Calculated properties

addition reaction Cu(acac)(g) + CH4(g) → CuH(acac)(CH3)(g), acac: acetylacetonate / ωB97X-D3(BJ) (remark: a species has a lower, rearranged form; a species is a high-lying triplet, not what would really form) / Hirshfeld (stockholder) charge of copper in the product: 0.50 e